Calculated properties

According to r2SCAN+rVV10, MoCl5 adsorbed on a full inhibitor layer of acetylacetone (enol) (bound by Hacac → C5H7O2* + ½ H2; 3.4 per nm²) on TiN (100), bare (cell footprint 1.78 nm²) (remark: the adsorbed precursor is ionized, so this holds only at about one per cell) has a shortest distance from the molecule's Cl to an inhibitor's H of 2.60 Å, a height of the precursor's Mo above the undisturbed layer's top heavy atom of 3.1 Å and a net Bader charge of the adsorbed molecule of -0.91 e. According to r2SCAN+rVV10, MoCl5 adsorbed on a full inhibitor layer of acetylacetone (enol) (bound by Hacac → C5H7O2* + ½ H2; 2.5 per nm²) on Ru(0001) (clean surface) (cell footprint 1.57 nm²) (remark: it binds more strongly between the inhibitors; the adsorbed precursor is ionized, so this holds only at about one per cell) has a shortest distance from the molecule's Cl to an inhibitor's H of 2.56 Å, a height of the precursor's Mo above the undisturbed layer's top heavy atom of -0.3 Å and a net Bader charge of the adsorbed molecule of -0.86 e. At the r2SCAN+rVV10 level, MoCl5 adsorbed on a full inhibitor layer of butylphosphonic acid (bound by BuPO3H2 → PC4H10O3* + H*; 3.8 per nm²), less one molecule per cell, on bare TiSi<sub>2</sub>(001) in the C54 phase (cell footprint 1.57 nm²) (remark: the adsorbed precursor is ionized, so this holds only at about one per cell; the slab has a lower form) shows a shortest distance from the molecule's Cl to an inhibitor's H of 1.94 Å, a height of the precursor's Mo above the undisturbed layer's top heavy atom of -2.3 Å and a net Bader charge of the adsorbed molecule of -0.83 e. According to r2SCAN+rVV10, MoCl5 adsorbed on a full inhibitor layer of (dimethylamino)trimethylsilane (bound by SiMe3(NMe2) + H* → SiC3H9* + C2H7N; 3.4 per nm²) on amorphous TiO2 with 4.1 OH per nm² (1.46 nm² cell) (remark: one patch of a glass that a learned potential made) has a shortest distance from the molecule's Cl to an inhibitor's H of 2.85 Å, a height of the precursor's Mo above the undisturbed layer's top heavy atom of 1.0 Å and a net Bader charge of the adsorbed molecule of -0.01 e. At the r2SCAN+rVV10 level, dichlorobis(cyclopentadienyl)hafnium adsorbed on a full inhibitor layer of acetic acid (bound by AcOH → C2H3O2* + ½ H2; 6.7 per nm²) on Cu(111) (clean surface) (cell footprint 1.48 nm²) shows a shortest distance from the molecule's Cl to an inhibitor's H of 2.91 Å, a height of the precursor's Hf above the undisturbed layer's top heavy atom of 4.0 Å and a net Bader charge of the adsorbed molecule of 0.01 e. At the r2SCAN+rVV10 level, MoCl5 adsorbed on a full inhibitor layer of butylphosphonic acid (bound by BuPO3H2 + OH* → PC4H10O3* + H2O; 4.7 per nm²) on a-Ta<sub>2</sub>O<sub>5</sub> with a surface OH coverage of 4.7 per nm² (cell footprint 1.27 nm²) (remark: one patch of a glass that a learned potential made; the slab has a lower form) shows a shortest distance from the molecule's Cl to an inhibitor's H of 2.75 Å, a height of the precursor's Mo above the undisturbed layer's top heavy atom of 0.7 Å and a net Bader charge of the adsorbed molecule of 0.00 e. According to r2SCAN+rVV10, MoCl5 adsorbed on a full inhibitor layer of aniline (bound by aniline → aniline*; 1.8 per nm²) on Pt(111) (clean surface) (cell footprint 1.67 nm²) has a shortest distance from the molecule's Cl to an inhibitor's H of 2.23 Å, a shortest distance from the molecule's Mo to an inhibitor's N of 2.30 Å, a height of the precursor's Mo above the undisturbed layer's top heavy atom of 1.9 Å and a net Bader charge of the adsorbed molecule of -0.92 e. According to r2SCAN+rVV10, MoO2Cl2 adsorbed on a full inhibitor layer of butylphosphonic acid (bound by BuPO3H2 + OH* → PC4H10O3* + H2O; 5.4 per nm²), less one molecule per cell, on a-Al<sub>2</sub>O<sub>3</sub> with a surface OH coverage of 7.2 per nm² (cell footprint 1.11 nm²) (remark: one patch of a glass that a learned potential made; the reference layer relaxed to a lower form; the slab has a lower form) has a shortest distance from the molecule's Cl to an inhibitor's H of 2.07 Å, a shortest distance from the molecule's Mo to an inhibitor's O of 2.06 Å, a height of the precursor's Mo above the undisturbed layer's top heavy atom of -2.8 Å and a net Bader charge of the adsorbed molecule of -0.16 e. At the r2SCAN+rVV10 level, MoCl5 adsorbed on a full inhibitor layer of methanesulfonic acid (bound by MeSO3H → CH3SO3* + ½ H2; 5.9 per nm²) on Mo(110) (clean surface) (cell footprint 1.54 nm²) (remark: the adsorbed precursor is ionized, so this holds only at about one per cell) shows a shortest distance from the molecule's Cl to an inhibitor's H of 2.53 Å, a height of the precursor's Mo above the undisturbed layer's top heavy atom of 3.3 Å and a net Bader charge of the adsorbed molecule of -0.78 e. According to r2SCAN+rVV10, MoCl5 adsorbed on a full inhibitor layer of (dimethylamino)trimethylsilane (bound by SiMe3(NMe2) + H* → SiC3H9* + C2H7N; 2.0 per nm²) on β-Si3N4(0001) with 6.0 OH and 6.0 NH per nm² (1.50 nm² cell) (remark: the slab has a lower form) has a shortest distance from the molecule's Cl to an inhibitor's H of 2.80 Å, a height of the precursor's Mo above the undisturbed layer's top heavy atom of 2.3 Å and a net Bader charge of the adsorbed molecule of -0.07 e. According to r2SCAN+rVV10, HfCl4 adsorbed on a full inhibitor layer of trimethylamine (bound by NMe3 → C3H8N* + ½ H2; 3.4 per nm²), less one molecule per cell, on W(110) (clean surface) (cell footprint 1.48 nm²) has a shortest distance from the molecule's Cl to an inhibitor's H of 2.75 Å, a height of the precursor's Hf above the undisturbed layer's top heavy atom of 2.2 Å and a net Bader charge of the adsorbed molecule of -0.12 e. According to r2SCAN+rVV10, HfCl4 adsorbed on a full inhibitor layer of butylphosphonic acid (bound by BuPO3H2 + OH* → PC4H10O3* + H2O; 3.4 per nm²), less one molecule per cell, on a-MoO<sub>3</sub> with 4.1 OH/nm² (Mo native oxide model) (cell footprint 1.46 nm²) (remark: one patch of a glass that a learned potential made; the reference layer relaxed to a lower form) has a shortest distance from the molecule's Cl to an inhibitor's H of 2.02 Å, a shortest distance from the molecule's Hf to the surface's O of 2.31 Å, a shortest distance from the molecule's Hf to an inhibitor's O of 2.11 Å, a height of the precursor's Hf above the undisturbed layer's top heavy atom of -2.3 Å and a net Bader charge of the adsorbed molecule of -0.04 e. According to r2SCAN+rVV10, HfCl4 adsorbed on a full inhibitor layer of acetylacetone (enol) (bound by Hacac + OH* → C5H7O2* + H2O; 3.0 per nm²) on hydroxylated monoclinic ZrO<sub>2</sub>(-111) with 4.5 bridging OH nm⁻² (cell footprint 1.33 nm²) (remark: the adsorbed precursor has a lower state, perhaps behind a barrier) has a shortest distance from the molecule's Cl to an inhibitor's H of 2.98 Å, a height of the precursor's Hf above the undisturbed layer's top heavy atom of 2.3 Å and a net Bader charge of the adsorbed molecule of 0.00 e.